Zr3PdCu2Al3 (P-62m) by MACE-MPA-0 (machine-learned potential) → cell volume per atom 17 Å³/atom
CaO2 (Immm) by r2SCAN-L → cell volume per atom 13 Å³/atom
In2Ge2Te7 (Fd-3m) by TM → cell volume per atom 31 Å³/atom
CuGa3Bi2Se2 (P-4m2) by PBEsol+D3(BJ) → cell volume per atom 26 Å³/atom
HfZrRh2As2 (P-4m2) by PET-OMat-S (machine-learned potential) → cell volume per atom 19 Å³/atom
ScLiSe2 (R3m) by r2SCAN meta-GGA → cell volume per atom 23 Å³/atom
RbKAu2S2 (Amm2) by GGA-PBEsol → cell volume per atom 28 Å³/atom
Ba2AuSb (R-3m) by GGA-PBEsol → cell volume per atom 33 Å³/atom